C$_{2}$WZr (P-6m2, hexagonal), Hf$_\text{Zr}$, 11.1% Hf
functional: GGA-PBEsol
density of states within about 0.4 eV of the Fermi energy: 0.583 states/eV per atom